Calculated properties

rhombohedral TiTa₂Al₂C₄ [R3̄m]
functional: r2SCAN meta-GGA
energy of formation: -0.54 eV per atom

tetragonal BaSbO₂Cl [P4/nmm]
functional: r²SCAN+rVV10
energy of formation: -2.22 eV per atom